Computed values

transition-state theory on r2SCAN+rVV10 (no better than guessing on published processes) predicts that the initial uptake of (2,4-dimethylpentadienyl)(ethylcyclopentadienyl)ruthenium after the inhibitor aniline (100 Pa; a layer with a one-molecule gap in each cell wherever it stays) on TiN(100) (bare) versus OH-terminated a-SiO<sub>2</sub> at 4.1 per nm² (P<sub>prec</sub> = 10 Pa) (remark: this method missed its lab check on sticking probabilities; first steps on ideal surfaces, not a film's selectivity; one patch of a glass that a learned potential made; the slab has a lower form; this approach missed its lab check on selectivity; uptake on SiO2 is rough; uptake on TiN(100) is rough) has a log10 of the uptake rate on TiN(100) over that on SiO2 (250 °C) of -33.2 and a log10 of the uptake rate on TiN(100) over that on SiO2 (350 °C) of -28.9.